Computed values

Compound	Symmetry	Method	Remark	top zone-centre optical mode [cm^-1]
SnY$_2$Zn$_6$	P$\bar{3}$m1	GGA-PBEsol	without LO-TO splitting	213
CsCuNa$_2$O$_2$	I4/mmm	SevenNet-l3i5 (machine-learned potential)	without LO-TO splitting	589